Simulation summary

| crystal | space group | system | theory | remark | result |
|---|---|---|---|---|---|
| HF2⁻-induced rupture of the Si–C bond of Si(OH)3-CH2SiH3 (a molecular model of SiC or SiCO) in aqueous media | - | explicit solvation by 6 further H2O, 1 mol dm⁻³ etchant, by an associative mechanism | ωB97M-V/C-PCM//B3LYP-D4 | this method missed its lab check | Gibbs energy of the reactant complex relative to the separated reactants (25 °C) 16.9 kJ/mol; Gibbs energy of the first transition state relative to the separated reactants (Si-F forms, 25 °C) 74.8 kJ/mol; Gibbs energy of the intermediate relative to the separated reactants (adduct, 25 °C) 55.5 kJ/mol; Gibbs energy of the second transition state relative to the separated reactants (Si-C breaks and 3 H transfers, 25 °C) 146.5 kJ/mol; Gibbs energy of the product complex relative to the separated reactants (25 °C) -82.9 kJ/mol |
| non-crystalline InGaZnO4 | - | O atom (bonded to 2 In, 1 Ga and 1 Zn; 2.99 Å from the defect) at an O vacancy holding two H (charge +2; as one H on metal and a hydroxyl; the missing O was bonded to 1 In, 1 Ga and 1 Zn; nearest metals Ga at 1.8 Å, In at 2.4 Å, Zn at 2.5 Å, Zn at 3.0 Å and Ga at 3.6 Å) | r2SCAN | not checked against measurements; a learned potential made the glass; without the cell's charged background, about 0.2 eV higher per unit of positive charge; with the core hole its sign may differ | initial-state O 1s binding-energy shift (relative to its element's mean in the defect-free film) 0.52 eV; initial-state O 1s binding-energy shift (relative to the same atom without the defect) 0.20 eV |
| gas-phase reaction GeCl3(iPr-amd) → GeCl3 + iPr-amd | - | iPr-amd: N,N'-diisopropylacetamidinato | PBE0-D3(BJ) | not checked against measurements | bond dissociation enthalpy at 298 K 310.2 kJ/mol; reaction entropy at 298 K and 1 bar 215 J/(mol K) |
| monoclinic HfO2 | P21/c, no. 14 | Ta incorporated on the Hf sublattice, charge -1, spin 1, about C1 symmetry, nucleus: Ta with 7 O at 2.10 to 2.26 Å, part of the defect and with the most spin | r2SCAN on HSE06 geometries | - | net spin on the atom (in its Voronoi cell) 1.208 electrons |
| amorphous SiO2 layer between (001)-oriented TiN electrodes with an additional 1.7 oxygen atoms per square nanometre | - | Ti atom (bonded to 5 N at 2.06 to 2.17 Å and 1 H at 2.09 Å; bonded to the added H; in the electrode's outer plane) at interstitial H (2.0 Å into the amorphous SiO2 from the electrode's outer plane) in a stack | LAK ΔSCF on r2SCAN geometries | atoms' shifts narrowly missed their lab check; one small model of the interface | core-level Ti 2p3/2 binding energy (from the Fermi level, calibrated to one measured line) 455.35 eV; core-level Ti 2p binding-energy shift (relative to the mean line inside the electrode without the defect) 0.38 eV |
| free-standing 2H-WS2 monolayer with an adsorbed B atom | - | - | rev-vdW-DF2 | the same atoms are lower as another defect; not checked against measurements | binding energy of the free neutral atom to the sheet (positive if bound) 2.08 eV |
| gas-phase reaction [AlCl2Br]2 → 2 AlCl2Br | - | - | PBE0-D3(BJ) | - | dissociation enthalpy at 298 K 132.0 kJ/mol; reaction entropy at 298 K and 1 bar 185 J/(mol K) |
| amorphous Ta2O5 with 4.7 OH per nm² | - | reaction O-[C4H12NSi]* + MoO2Cl2 → O-MoO2Cl* + [C4H12NSi]Cl at a full inhibitor layer of bis(dimethylamino)dimethylsilane (bound by SiMe2(NMe2)2 + H* → SiC4H12N* + C2H7N; 3.1 per nm²), less one molecule per cell,, 1.27 nm² cell | r2SCAN+rVV10 | one patch of a glass that a learned potential made; the slab has a lower form | reacting Si-Cl distance at the transition state 2.30 Å; reacting Mo-O distance at the transition state 2.00 Å; reacting Si-O distance at the transition state 1.99 Å; reacting Mo-Cl distance at the transition state 2.83 Å |
| the gas-phase reaction SiH(NMe2)3 + HF → SiHF(NMe2)2 + HNMe2 | - | - | r2SCAN-D4//PBE0-D3(BJ) | not checked against measurements | reaction enthalpy at 298 K -94.1 kJ/mol |
| *CH2NH2 → *CHNH2 + *H on the Co/Si-terminated CoSi2(110) facet | - | - | rev-vdW-DF2 | this method missed its lab check | activation barrier from the adsorbed reactant 1.09 eV |
| bare Mo(110) | - | C atom (bonded to 3 H and C; C-C 1.52 Å) of intact adsorbed ZnEt2, coverage 0.89 per nm² | r2SCAN on r2SCAN+rVV10 geometries | at best metastable, as a reacted form is lower | Bader charge of C (ground state) -0.04 e; Bader charge of C (with the core hole, counting its charge) -1.12 e; adsorbate's gain of Bader electrons with the core hole (which overstates the charge transfer) 0.55 |
| gas-phase dissociative ionization e⁻ + MoCl2(NCMe) → MoCl2 + MeCN⁺ + 2 e⁻ | - | NCMe: acetonitrile | B2GP-PLYP-D3(BJ)//ωB97X-D3(BJ) | not checked against measurements | thermochemical threshold energy at 0 K 13.92 eV |
| Si(100)-p(2×2) (clean, buckled dimers) | - | band of the rock of CH3 bonded to C (mixed with the C-C stretch of CH3 bonded to C; N-C stretch of CH3 bonded to N; the 3rd highest in wavenumber of 4 such; 2 modes per cell) at the reacting site after the step Hf(NEtMe)4 → Hf(NEtMe)3* + NEtMe*, in-plane cell area of 1.2 nm² | PBEsol | the product may have lower forms | harmonic wavenumber (intensity-weighted mean) 998 cm-1 |
| tetragonal (P42/nmc) phase of Hf0.25Zr0.75O2 doped with Sc on 6.25% of cation sites, with 1.56% of the O sites vacant for charge compensation | - | zero external stress, random alloy modelled by one Zr23Hf7Sc2O63 SQS | r2SCAN+rVV10 | - | density 6.942 g/cm³; effective polar phonon frequency 211 cm-1 |
| HfAl3 | I4/mmm, no. 139 | C interstitial, Al3Ti-type structure | PBEsol | not checked against measurements | formation energy relative to that of C's most stable site (extreme Al-rich limit, where a native defect costs no energy) 0.00 eV; formation energy relative to that of C's most stable site (extreme Hf-rich limit, where a native defect costs no energy) 0.00 eV; formation energy relative to that of C's most stable site (chemical potentials midway between their two extremes) 0.00 eV |
| single Mn atom on free-standing ML 1T-TiS2 with a top-bottom S vacancy pair at the shortest possible separation | - | - | r2SCAN+rVV10 | this method missed its lab check; includes a lasting relaxation of the sheet; the empty opening is metastable | binding energy (at its deepest site, against the free atom, positive if bound) 3.25 eV; energy relative to the free atom (at the transition state for passing through) -2.16 eV; energy relative to bulk Mn (at its deepest site) 0.20 eV; energy relative to bulk Mn (at the transition state for passing through) 1.29 eV; energy relative to an adatom on the pristine sheet (at its deepest site) 0.30 eV; energy relative to an adatom on the pristine sheet (at the transition state for passing through) 1.39 eV |
| rutile GeO2 | - | Cl interstitial | DD-RSH-CAM | a lower state may be missing; a charge may not be stable; the host's gap may be too wide; this method missed its lab check | transition level above valence band (+3/+2) 2.24 eV; transition level below conduction band (+3/+2) 3.00 eV; transition level above valence band (+2/+1) 2.30 eV; transition level below conduction band (+2/+1) 2.94 eV |
| alpha-quartz SiO2 | - | Cu incorporated on the Si sublattice, charge -2, spin 1/2, about C2 symmetry, nucleus: Cu with 4 O at 1.87 to 1.93 Å, part of the defect and with the most spin | r2SCAN on HSE06 geometries | not checked against measurements | quadrupole coupling eQVzz/h of ⁶³Cu 114 MHz |
| atomic O adsorbed on fluorinated monoclinic ZrO2(001), with 7.5 bridging F per nm² | - | areal density of adsorbates: 0.93 nm⁻² | r2SCAN+rVV10 | - | deformation energy of the surface 1.49 eV; interaction energy of the deformed adsorbate and surface -3.58 eV; nonlocal dispersion term of the adsorption energy -0.13 eV; zero-point energy change on adsorption 0.09 eV; highest harmonic wavenumber of the adsorbate 918 cm-1 |
| reaction Ru(Me-amd)2(CO)2(g) + 6 Al(CH3CH(CH2)CH3)3(g) → RuAl6(s) + 6 CH3CH(CH3)CH3(g) + 25/2 CH3C(CH2)CH3(g) + 2 CH3CHNCH3(g) + 2 CO(g) + 2 NH3(g) | - | Me-amd: N,N'-dimethylacetamidinate | ωB97M-V with measured sublimation enthalpies and rev-vdW-DF2's formation energy of the solid | this method missed its lab check | reaction enthalpy at 298 K 2.29 eV |
| tetragonal (P42/nmc) Hf0.5Zr0.5O2 with Nb on 6.25% of the cation sites and N on 3.12% of the anion sites | - | stress-free, one quasi-random Hf15Zr15Nb2O62N2 cell | PBEsol | the same calculation in r2SCAN+rVV10 missed its lab check; functionals disagree widely | mean static permittivity (at fixed strain) 65.0; lowest principal static permittivity (at fixed strain) 19.7; middle principal static permittivity (at fixed strain) 73.9; highest principal static permittivity (at fixed strain) 101.3 |
| C54 TiSi2 | - | O hopping between interstitial positions, path: the lowest for long-range travel along one line | RPBE | not checked against measurements | migration barrier 0.36 eV |
| gas-phase reaction Ti(NMe2)4 + H2S → Ti(NMe2)3(SH) + HNMe2 | - | - | transition-state theory on ωB97M(2)//PBE0-D3(BJ) | not checked against measurements; the barrier from the reactants' complex may be much higher | log10 of the rate per molecule in s⁻¹ under 100 Pa of the co-reactant (200 °C) 1.8; log10 of the rate per molecule in s⁻¹ under 100 Pa of the co-reactant (300 °C) 2.0; log10 of the rate per molecule in s⁻¹ under 100 Pa of the co-reactant (400 °C) 2.1 |
| free-standing (01-11) film of 6 cation layers cut from hexagonal (P-3m1) La2O3 | - | planes indexed in a 3.9 × 3.9 × 6.1 Å lattice, strained by -2% along both in-plane axes, bare surfaces | one-shot HSE06 on r2SCAN+rVV10 orbitals and geometries | not checked against measurements; the k-mesh can miss a band edge | ionisation energy (mean of both faces) 5.89 eV; electron affinity (mean of both faces) 1.06 eV; calculated band gap (counting any surface states) 4.84 eV |
| C2H4 adsorbed on chlorinated rutile TiO2(110), with 2.6 terminal Cl and 2.6 bridging Cl per nm² | - | coverage 0.87 per nm², intact | RPBE-D3//r2SCAN+rVV10 | not checked against measurements; depends on the slab's thickness | adsorption energy (negative if bound) -0.51 eV |
| C | Fd-3m, no. 227 | Zn interstitial, q = -1, 1 unpaired spin, defect density 1e20 cm⁻³, without phonon-carrier scattering | r2SCAN + T-matrix and Boltzmann transport | this method missed its lab check on dopants that give free carriers; leaves out scattering by the defect's spin or reorientation | lattice thermal conductivity at 300 K (with only the defect's force-constant change, as if it had no mass) 700 W/(m K) |
| AlN in the flat-layer P6_3/mmc-type hexagonal structure (planarity imposed), 25% of cation sites occupied by Gd | - | zero external stress, random alloy modelled by one Al36Gd12N48 SQS | r2SCAN+rVV10 | - | volume per cation site 23.56 Å³; c/a ratio 1.313 |
| gas-phase reaction Al(CH3)Br2 → Al(CH3)Br + Br | - | - | ωB97M-V//PBE0-D3(BJ) | not checked against measurements | reaction enthalpy at 298 K 422.5 kJ/mol |
| GaN (P63mc) with O on 2.78% of the N sites (1.2×10²¹ cm⁻³) | - | periodic array of neutral dopants, at the undoped r2SCAN lattice, no spin-orbit coupling | r2SCAN | not checked against measurements | band velocity relative to the undoped band's (corrected for the array's band folding, at the Fermi surface) 0.99; spectral weight kept by the unfolded band (at the Fermi surface) 87 %; share of the band on O (at the Fermi surface) 4.0 %; share of the band on the replaced atom before doping (at the Fermi surface) 1.8 % |
| 4H-SiC | - | F–F complex (F_i–F_i), 4H polytype, charge 0, atom: F with 3 Si at 1.84 to 2.06 Å, 1 F at 2.13 Å and 5 C at 2.31 to 2.34 Å, part of the defect | HSE06 ΔSCF on r2SCAN geometries | such values missed their lab check, which had only other elements | core-level F 1s binding-energy shift (relative to F on C's site at charge +1) -2.11 eV |
| butanal adsorbed on amorphous Si2N2O with 1.7 NH2, 3.4 OH and 3.4 NH per nm² | - | 0.85 intact molecules per nm² | HSE06-D3//r2SCAN+rVV10 | not checked against measurements; one small patch, and a learned potential made the glass; the surface is metastable, as it has a lower form | adsorption energy (negative if bound) -1.39 eV |
| the gas-phase reaction Zn(SiMe3)Cl → ZnCl + SiMe3 | - | - | a collision-limit estimate on CCSD(T)//PBE0-D3(BJ) | not checked against measurements | log10 of an upper bound on the high-pressure rate constant in s⁻¹ (200 °C) -16.1; log10 of an upper bound on the high-pressure rate constant in s⁻¹ (300 °C) -10.1; log10 of an upper bound on the high-pressure rate constant in s⁻¹ (400 °C) -5.9 |